Calculations on LiSiNO in Pmmn, No. 59 with HSE06 hybrid DFT yield a theoretical bandgap energy of 5.57 eV.
Calculations on PbCdTe$_2$ in P4/mmm, No. 123 with WC yield a theoretical bandgap energy of 0.00 eV.
Calculations on AgFeCaSi$_2$ in I-4m2, No. 119 with PBEsol+DMFT (remark: not the ground state) yield a theoretical bandgap energy of 0.00 eV.
Calculations on Hg$_2$Cd$_2$STe$_3$ in P3m1, No. 156 ((0001) in-plane biaxial strain of +1%, no out-of-plane cell relaxation) with PBE0-1/3+SOC yield a theoretical bandgap energy of 1.07 eV.